Simulation summary

| formula | symmetry | case | theory | remark | result |
|---|---|---|---|---|---|
| fluorine transfer from adsorbed SiH₃F to the Si-terminated (101̄1) surface of hexagonal MoSi₂ to form adsorbed SiH₃ | - | - | r2SCAN+rVV10//rev-vdW-DF2 | the same calculation in rev-vdW-DF2 missed its lab check | Ea from the adsorbed reactant 0.76 eV; ETS relative to the gas-phase reactant 0.50 eV |
| amorphous phase of In-Ga-Zn-O with 10:1:1 cation stoichiometry | - | O atom (bonded to 3 In; to 3 In and 1 Zn without the defect; 3.31 Å from the defect) at interstitial H (charge -1; as H on metal; nearest metals In at 1.8 Å, In at 2.0 Å, Ga at 3.2 Å, In at 3.3 Å and Zn at 3.5 Å) | LAK on r2SCAN geometries | such values missed their lab check; a learned potential made the glass; usually not the lowest form at this charge | ¹⁷O quadrupole coupling constant (C_Q) 1.98 MHz |
| electron-induced heterolysis WCl₄(NH₂) → WCl₄⁺ + NH₂⁻ in the gas phase | - | - | r2SCAN-D4//ωB97X-D3(BJ) | not checked against measurements | thermodynamic threshold energy at 0 K 10.54 eV |
| (101) surface of α-cristobalite SiO₂ with a single-silanol density of 4.9 nm⁻² | - | N atom (in C6H18HfN3OZn; bonded to 2 C and Hf; one of 2 alike) of the adsorbed product of the step Zn-O-H* + Hf(NMe2)4 → Zn-O-Hf(NMe2)3* + HNMe2 (earlier: ZnMe2 binds at O-H and loses Me as CH4, then H2O replaces the grafted group's Me with OH, releasing CH4), surface concentration Γ = 0.61 nm⁻² | PBEsol ΔSCF on r2SCAN+rVV10 geometries | not checked against measurements; the product may have lower forms | ΔEB(N 1s) vs. N bonded to 2 C and 1 Hf in Hf(NMe2)4(g) 0.66 eV |
| reaction Ru(MeCp)2* + O* → Ru(cyclo[C(CH2)CHCHCHCH])(MeCp)* + OH* on Ru(0001) | - | - | RPBE//rev-vdW-DF2 | this method puts whole depositions too far uphill | energy of reaction with all species adsorbed separately -0.30 eV |
| diamond (carbon) | - | substitutional silicon atom, charge q = 0, n_def = 1×10²⁰ cm⁻³ | r2SCAN + T-matrix and Boltzmann transport | this method missed its lab check | kL (T = 300 K, boundary scattering length 20 nm) 64.1 W/(m K); kL (T = 300 K, boundary scattering length 100 nm) 184 W/(m K); kL (T = 300 K, boundary scattering length 1000 nm) 440 W/(m K) |
| bare NiAl(110) | - | C atom (bonded to 3 H and C; one of 4 alike) of intact adsorbed SiH3(NiPr2), coverage 1.08 per nm² | PBEsol ΔSCF on r2SCAN+rVV10 geometries | not checked against measurements; partly dissociated, with a bond stretched by over 18%; the hole is probably overscreened in this small cell | C 1s XPS chemical shift vs. C bonded to 3 H and C in SiH₃(NiPr₂) vapor with the adsorbate-free substrate's work function added -0.97 eV |
| amorphous form of In₂O₃ | - | metal with the most spin at an O vacancy (charge +1) | LAK on r2SCAN geometries | not checked against measurements; a learned potential made the glass; the isotropic part lacks core polarization; such forms are almost never the stable ones; most sites may ionize in a larger cell | isotropic ¹¹⁵In hyperfine coupling (mean over 6 sites where that is In) 2523 MHz; isotropic ¹¹⁵In HFCC (minimum over 6 sites with In as that atom) 1753 MHz; A_iso(¹¹⁵In) (max. of 6 sites where that metal is In) 3626 MHz; scatter (1σ) of the isotropic ¹¹⁵In hyperfine coupling (over 6 sites where that is In) 796 MHz |
| an extra Mo atom in amorphous Ga2O3 | - | mean over cells' lowest sites | PBEsol on r2SCAN geometries | not checked against measurements; a learned potential made the glass | (+5/+4) level relative to the valence band maximum 0.64 eV |
| atomic chlorine on the bare TaC(100) surface | - | at an adsorbate coverage of 0.78 per square nanometre | vdW-DF2 | - | closest bonding distance of adsorbate Cl to surface Ta 2.45 Å |
| amorphous indium-zinc oxide (1:1 In:Zn) | - | In atom (neighbours O at 2.11, 2.13, 2.18, 2.22, 2.25 and 2.33 Å; nearest metal Zn at 2.98 Å; 5.38 Å from the defect) at an O vacancy (charge +1; the missing O was bonded to 1 In and 2 Zn; nearest metals Zn at 1.7 Å, Zn at 1.9 Å, In at 2.4 Å, In at 3.4 Å and Zn at 3.6 Å) | r2SCAN | a learned potential made the glass; it may ionize in a larger cell; this form is never the stable one in HSE06 | s contribution to the local spin moment in the PAW sphere 0.003 electrons; l = 1 projected spin population in the atom's PAW augmentation sphere 0.002 electrons; d-orbital spin population in the atom's PAW sphere 0.001 electrons |
| wurtzite ZnO | P63mc | N on O's site next to a vacancy of Zn, charge -2, spin 1/2, about Cs symmetry, nucleus: O with 4 Zn at 1.95 to 2.03 Å, 3.06 Å from the atom with the most spin, mean of 2 alike | r2SCAN on HSE06 geometries | in a test radical the isotropic part was over 25% off the all-electron value | Fermi contact hyperfine coupling a_iso of ¹⁷O -13.3 MHz; ¹⁷O dipolar hyperfine coupling T (A∥ = a_iso + 2T) -3.68 MHz |
| Ta(SH)₂ → Ta(SH) + SH (gas phase) | - | - | B2GP-PLYP-D3(BJ)//ωB97X-D3(BJ) | not checked against measurements; a ground state's spin is unsure; spin-contaminated | 0 K bond dissociation energy 4.05 eV |
| amorphous Al₂O₃ with 7.2 F/nm² | - | reaction AlBr* + F* + SiBr4(g) → AlBr2* + SiFBr3(g) at a top Al atom (originally bonded to 2 O and 2 F), 1.11 nm^2 surface supercell | r2SCAN+rVV10 | not checked against measurements; a state may be metastable; one patch of a glass that a learned potential made; the surface is metastable, as it has a lower form | ligand-uptake reaction energy -0.14 eV |
| gas-phase reaction Br2 → 2 Br | - | - | PBE0-D3(BJ) | not checked against measurements | reaction enthalpy at 298 K 191.4 kJ mol⁻¹; ΔS at 298 K and 1 bar 105 J/(mol K) |
| zinc blende AlN doped with Hf on 12.5% of cation sites, charge-compensated by cation vacancies on 4.17% of cation sites | - | σ = 0, single SQS configuration, Al₄₀Hf₆N₄₈ | PBEsol | not checked against measurements | cell length a 4.434 Å |
| pre-reaction complex of the gas-phase protolysis TiCl₄ + H₂O₂ → Ti(OOH)Cl₃ + HCl | - | S = 0 | ωB97X-D3(BJ) | - | H–Cl distance (bond formed in the reaction) 2.30 Å; H–Cl Mayer BO (bond made in the reaction) 0.07 |
| gaseous W(C4H6)(C5H5)(allyl) (C4H6 has SMILES C=CC=C) | - | from the crystal with space group P21/c, 4 formula units per primitive cell, hypothetical packing copied from the Mo analogue | rev-vdW-DF2 | - | total dipole moment μ_tot 1.28 D; ⟨W–C⟩ 2.300 Å |
| w-aluminum nitride | - | boron at the aluminum position complexed with magnesium at the aluminum position, most favourable atomic arrangement for each defect charge | HSE06 | not checked against measurements | algebraically smallest eigenvalue of Pij, the elastic dipole tensor, in the 0 charge state (positive if the crystal expands) -2.9 eV; intermediate eigenvalue of the elastic dipole tensor in charge state 0 (positive for lattice expansion) -2.5 eV; largest principal value of the elastic dipole tensor in charge state 0 (positive for lattice expansion) 7.8 eV |
| a-SiBCN (8 at.% H, Si₂₈B₂₄N₅₄C₈H₁₀ supercell) | - | one NH3 molecule, at one cell's bottleneck, in a ring of 6 Si, 3 B, 2 C and 7 N atoms, centred 1.44 Å from the nearest atom of the undisturbed glass, closest contact N to H 1.99 Å | r2SCAN+rVV10 | not checked against measurements; the glass is a bond-switching model; for the intact gas, which may also react with the glass; counted from a lower form of the glass | migration barrier from the lowest-energy site to the highest saddle point on the most favorable path through the glass 3.11 eV |
| rutile TiO2 with 2 Al for Ti and 2 Ta for Ti in 8 formula units | - | lowest arrangement found, stress-free, space group Imma, the ideal rutile cell's axes a ≤ b | LDA | the same calculation in PBEsol on the r2SCAN+rVV10 structure missed its lab check | electronic dielectric constant along a 5.78; electronic dielectric constant ε∞ along b 5.78; electronic (ion-clamped) permittivity along c 6.79 |
| gas-phase ion-pair formation e⁻ + C4F10 → n-C3F7⁻ + CF3⁺ + e⁻ | - | parent molecule: decafluorobutane | r2SCAN-D4//ωB97X-D3(BJ) | not checked against measurements | thermodynamic threshold energy at 0 K 10.90 eV |
| wurtzite-type GaN with gadolinium substituted on 33.3% of the cation sites | - | (0001) film, 0% biaxial strain, one Ga₃₂Gd₁₆N₄₈ SQS | r2SCAN+rVV10 | - | theoretical density 6.978 g/cm^3; effective frequency of polar phonons polarized perpendicular to c 471 1/cm; effective polar-mode frequency along the c-axis 398 1/cm |
| clean C54-TiSi₂(001) slab | - | C atom (bonded to 3 H and In; one of 2 alike) of intact adsorbed InMe3, surface concentration Γ = 0.64 nm⁻² | RPBE ΔSCF on r2SCAN+rVV10 geometries | not checked against measurements; the thin slab distorts; the surface is metastable, as it has a lower form; at best metastable, as a reacted form is lower | C 1s CLS (ref.: C bonded to 3 H and In in InMe3 gas, WF of adsorbate-free surface added) -2.16 eV |
| amorphous InGaZnO₄ at zero adsorbate coverage | - | etch step CH3Cl(g) → CH3 (on 1 O) + Cl (on 2 Zn) (CH3Cl breaking its C-Cl bond), 1.16 nm^2 surface supercell | HSE06-D3(BJ)//r2SCAN+rVV10 | not checked against measurements; one patch of a glass that a learned potential made | intrinsic activation energy (relative to the adsorbed reactant) 0.69 eV; TS energy relative to separated reactants -0.29 eV; reverse activation energy 2.09 eV |
| silicon carbide | P6₃mc, no. 186 | Si-site Ti impurity at the basal 90° Shockley partial dislocation with C core, 4H polytype, Burgers vector 1/3⟨1-100⟩, line along ⟨11-20⟩, glide plane (0001), core structure: glide set, with the double-period reconstruction, one defect per 12.3 Å of line | r2SCAN | - | nearest-neighbor distance of Ti at the dislocation core, charge state 0 1.96 Å; Löwdin Q(Ti), core site, charge state 0 1.19 e; lowest-energy site to core center distance (q = 0) 0.7 Å; percentage excess in Voronoi volume, in the pristine core, at its preferred site in charge state 0 5.9 % |
| gas-phase negative ion formation via e⁻ + WF₂(NH₂) → WF(NH₂)⁻ + F | - | - | r2SCAN-D4//ωB97X-D3(BJ) | not checked against measurements; a ground state's spin is unsure | thermodynamic threshold energy at 0 K 5.27 eV |
| bare (110) face of tungsten | - | reaction Ru(tmm)(CO)3 → C7H5O3Ru* + H* (by C-H scission; Ru(tmm)(CO)3 = tricarbonyl(trimethylenemethane)ruthenium) at a full inhibitor layer of acetic acid (bound by AcOH → C2H3O2* + ½ H2; 7.4 per nm²), less one molecule per cell,, simulation cell cross-section 1.48 nm² | rev-vdW-DF2//r2SCAN+rVV10 | not checked against measurements | reaction energy to the adsorbed products, relative to the separated reactants 2.81 eV |
| gas-phase dissociative ionization e⁻ + In(C5Me5)Me → In(C5Me5) + CH3⁺ + 2 e⁻ | - | - | r2SCAN-D4//ωB97X-D3(BJ) | not checked against measurements | thermodynamic threshold energy at 0 K 10.44 eV |
| wurtzite-type AlN with gadolinium substituted on 16.7% of the cation sites | - | (0001) film, -1% biaxial strain, one Al₄₀Gd₈N₄₈ SQS | r2SCAN+rVV10 | - | effective coordination number of aluminum 4.0; mean bond length around Al 1.900 Å; effective coordination number of gadolinium 4.0; mean bond length around Gd 2.227 Å; effective coordination number of nitrogen 3.6; mean bond length around N 1.915 Å |
| m-phase Hf₀.₅Zr₀.₅O₂ (P21/c) with a germanium content of 6.25% of all cations | - | σ = 0, single SQS configuration, Hf₁₅Zr₁₅Ge₂O₆₄ | r2SCAN+rVV10 | - | average AIM (Bader) charge of Ge 2.52 e; average AIM (Bader) charge of Hf 2.72 e; average AIM (Bader) charge of Zr 2.68 e; average AIM (Bader) charge of O -1.35 e |
| gaseous Rh(EtCp)2 | - | name: bis(ethylcyclopentadienyl)rhodium | r2SCAN-D4//ωB97X-D3(BJ) | not checked against measurements; a ground state's spin is unsure | adiabatic electron affinity 0.23 eV; VDE of the anion 0.84 eV |